| Compound | Space group | Case | Theory | Remark | Result |
|---|---|---|---|---|---|
| Hf3P | Cmcm, no. 63 | (021)-oriented surface | r2SCAN | - | surface energy 2.08 J/m2 |
| Pm-3m CsBr(110) on P3121 B2O3(01-11) | - | - | r2SCAN+rVV10 with HSE06 band edges | - | valence-band edge of CsBr above that of B2O3 2.67 eV; conduction-band edge of CsBr above that of B2O3 -0.274 eV |
| ZnGaAlTiN4 | Pc | - | r2SCAN | - | calculated E_gap 3.50 eV |
| ZnSe (110) [F-43m]/SrTiO3 (100) [Pm-3m] junction, fit 3 | - | - | r2SCAN+rVV10 | - | work of separation (WoS) 0.639 J/m2; minimum interfacial distance 1.94 Å; dipole-induced potential shift at the interface 2.42 eV |
| CrO2 (110) [P4_2/mnm]/Sc3InN (110) [Pm-3m] junction, fit 2 | - | - | r2SCAN+rVV10 | - | work of separation (WoS) 5.05 J/m2; minimum interfacial distance 1.99 Å; work function of CrO2 minus that of Sc3InN 3.25 eV |
| Fe (100) [Im-3m]/KMgF3 (100) [Pm-3m] junction | - | - | r2SCAN+rVV10 | - | minimum interfacial distance 2.36 Å; dipole-induced potential shift at the interface 1.46 eV |
| Co2MnSi (211) [Fm-3m] on top of Y2SiO5 (11-1) [C2/c] | - | - | r2SCAN+rVV10 with HSE06 band edges | this method failed a lab check: a barrier's change between two metals on one substrate | barrier height Φ_Bn 2.47 eV; barrier height Φ_Bp 4.09 eV |
| MoS2 (0001) [P6_3/mmc] on top of Bi2TeO5 (100) [Aem2] | - | - | r2SCAN+rVV10 with HSE06 band edges | - | valence-band edge of MoS2 above that of Bi2TeO5 0.414 eV; conduction-band edge of MoS2 above that of Bi2TeO5 -1.23 eV |
| Hf2V2C3 | R-3m, no. 166 | - | r2SCAN | - | bulk modulus B_0 226 GPa |
| Cmcm CaSO4(010) on P21/c LaVO4(001) | - | - | r2SCAN+rVV10 with HSE06 band edges | - | valence-band edge of CaSO4 above that of LaVO4 -0.397 eV; conduction-band edge of CaSO4 above that of LaVO4 2.70 eV |
| TiC (100) [Fm-3m]/W (100) [Pm-3n] junction | - | - | r2SCAN+rVV10 | - | work of separation (WoS) 4.32 J/m2; minimum interfacial distance 2.17 Å; work function of TiC minus that of W -0.448 eV |
| TlInTeO6 | P321, no. 150 | - | an estimate of the branch point (r2SCAN) | - | branch-point energy relative to the valence band maximum 2.80 eV |
| HfO2 (110) [Fm-3m] on top of ZnSe (110) [F-43m] | - | - | r2SCAN+rVV10 with HSE06 band edges | - | valence-band edge of HfO2 above that of ZnSe -2.10 eV; conduction-band edge of HfO2 above that of ZnSe 0.995 eV |
| BaTiF6 (11-20) [R-3m] on top of SrCu2O2 (101) [I4_1/amd] | - | - | r2SCAN+rVV10 with HSE06 band edges | - | valence-band edge of BaTiF6 above that of SrCu2O2 -5.16 eV; conduction-band edge of BaTiF6 above that of SrCu2O2 -1.62 eV |
| ZrTe2 (0001) [P-3m1]/Cu (111) [Fm-3m] junction | - | - | r2SCAN+rVV10 | - | work of separation (WoS) 1.15 J/m2; minimum interfacial distance 2.53 Å; work function of ZrTe2 minus that of Cu 0.00472 eV |
| SrMg2As2 (0001) [P-3m1] on top of La2O3 (0001) [P-3m1] | - | - | r2SCAN+rVV10 with HSE06 band edges | - | valence-band edge of SrMg2As2 above that of La2O3 2.53 eV; conduction-band edge of SrMg2As2 above that of La2O3 -0.885 eV |